bare bixbyite In2O3(111), top In atom (originally bonded to 5 O) carrying 1 OCH3 (the surface has 1 H on its O atoms), 1.78 nm² cell / r²SCAN+rVV10 (remark: a state may be metastable) / Bader charge of the In atom: 1.95 e / total Bader charge of the ligands: -0.69 e / displacement of the In atom away from the surface: 0.15 angstrom / minimum bond length of the In atom to the surface: 2.14 angstrom / number of surface bonds retained by the In atom: 5